Computed values

With r2SCAN, we obtain for rhombohedral ordered Zr0.5Ti0.5Mn2 in R3m a magnetization M of 0.66 μB/atom.